First-principles data

trigonal TiZrTaSe6 (space group P3m1, #156) (under biaxial strain of -1.5% in the (0001) plane) was studied in SCAN, where its density of electronic states g(E) within roughly 0.2 eV on either side of the Fermi level equals 0.360 states/eV per atom.
Within HISS, orthorhombic Ni3Sb2 (space group Ibam, #72) (under biaxial strain of +2% in the (001) plane) is found to have a density of electronic states g(E) within roughly 0.2 eV on either side of the Fermi level of 0.293 states/eV per atom, an energy relative to the unstrained structure of 7.908 meV/atom and a mean in-plane stress σ_∥ (positive = tensile) of 4.069 GPa.